Calculated properties

GGA-PBE run on YTaO4 (P21), (100) surface, 5.2 Å film finished: surface energy σ = 0.96 J m⁻²
GGA-PBE run on tantalum disilicide (TaSi2) (Fddd, No. 70), (001) slab, 8.7 Å thick film finished: surface energy σ = 2.27 J m⁻²
rigid-ion Morse (force field) run on theta-Al2O3 (C2/m), (001) surface, 11.0 Å film finished: surface energy σ = 2.45 J m⁻²; vs observed: Al2O3 (phase not stated): mean surface energy = 0.905 J/m² (face)
MACE-MPA-0 (machine-learned potential) run on SnGeO4 (Pmn2_1, No. 31), (100) slab, 9.2 Å thick film finished: surface energy σ = 1.48 J m⁻²
MS2 run on Co2Mn (P-3m1, No. 164), (0001) slab, 17.9 Å thick film (remark: doubtful: it includes the strain energy of another functional's geometry) finished: surface energy σ = 2.62 J m⁻²
AM05 run on AlIn2Sc2N5 (Imm2, No. 44), (010) slab, 6.9 Å thick film (remark: doubtful: it includes the strain energy of another functional's geometry) finished: surface energy σ = 1.05 J m⁻²
PET-OMat-S (machine-learned potential) run on SiGe5C6 (P31m, No. 157), (10-10) slab, 4.8 Å thick film finished: surface energy σ = 1.13 J m⁻²
LDA run on β-tritin tetranitride (P6_3/m, No. 176), (0001) slab, 8.6 Å thick film (remark: doubtful: it includes the strain energy of another functional's geometry) finished: surface energy σ = 1.83 J m⁻²